Simulation summary

Compound, Space group, System, Method, Remark, Result
gas-phase protolysis MoO2(acac)2 + HI → MoO2(acac)I + Hacac, -, "Hacac: acetylacetone (enol), acac: acetylacetonate", transition-state theory with Eckart tunneling on PW6B95-D3(BJ)//ωB97X-D3(BJ), the same calculation in ωB97M-V missed its lab check on rates, "log10 of the rate constant in cm³ molecule⁻¹ s⁻¹ (100 °C, high-pressure limit) -21.4; log10 of the rate constant in cm³ molecule⁻¹ s⁻¹ (200 °C, high-pressure limit) -19.9; log10 of the rate constant in cm³ molecule⁻¹ s⁻¹ (300 °C, high-pressure limit) -18.9; log10 of the rate constant in cm³ molecule⁻¹ s⁻¹ (400 °C, high-pressure limit) -18.2"
CuCl2 in its bulk form, C2/m, etch reaction CuCl2(s) + CH3SH(g) → CuCl(SCH3)(g) + HCl(g), rev-vdW-DF2//r2SCAN+rVV10, only r2SCAN+rVV10 has a lab check's verdict, overall reaction energy per atom removed 1.29 eV
polar orthorhombic (Pca21) ZrO2, -, "(011) film at +1% biaxial strain, uniform polarization reversal through the tetragonal structure", r2SCAN+rVV10, -, volume per cation site (at the transition state) 34.43 Å³; calculated band gap (at the transition state) 4.74 eV
OH-terminated α-cristobalite SiO2(101) with 4.9 OH nm⁻² as single silanols, -, "reaction O-H* + In(NMe2)3 → O-In(NMe2)2* + HNMe2 (first ligand exchange), lateral cell size 1.63 nm²", RPBE//r2SCAN+rVV10, r2SCAN+rVV10 missed its lab check on barriers; no saddle was found; other bonds change too, "overall barrier (largest rise from any state to a later one, desorption included) 0.14 eV"